First-principles data

G0W0@ωB97X-D3(BJ)//ωB97X-D3(BJ) run on gaseous Si(OMe)3(OPh), name: trimethoxy(phenoxy)silane (remark: not checked against measurements) finished: binding energy of occupied level 22 (counted from the highest, with levels of like energy grouped) = 22.7 eV, binding energy of occupied level 23 (counted from the highest, with levels of like energy grouped) = 23.4 eV, binding energy of occupied level 24 (counted from the highest, with levels of like energy grouped) = 26.2 eV, binding energy of occupied level 25 (counted from the highest, with levels of like energy grouped) = 31.2 eV, binding energy of occupied level 26 (counted from the highest, with levels of like energy grouped) = 32.3 eV